First-principles data

We ran r²SCAN+rVV10 on a manganese interstitial defect in InSb-I and found that its QTAIM charge of the Mn atom with the defect in the +2 charge state is 0.83 e.